Simulation summary

Q: What does DD-RSH-CAM give for cerium at the gallium position in ordered Ga$_{0.25}$Al$_{0.75}$P (P$\bar{4}$3m) (chemically ordered alloy) (remark: less sure for a partly filled d or f shell; a charge may not be stable; not checked against measurements)?
A: The (+/0) donor level above the valence band is 0.04 eV and the (+/0) donor level below the conduction band is 2.42 eV.

Task: estimate the DD-RSH-CAM result for the chromium interstitial in rhombohedral yttrium oxide fluoride (R$\bar{3}$m) (remark: a lower state may be missing; less sure for a partly filled d or f shell; a charge may not be stable; the host's gap may be too wide; this method missed its lab check).
Answer: (+/0) donor level above the valence band 7.17 eV and (+/0) donor level below the conduction band 1.35 eV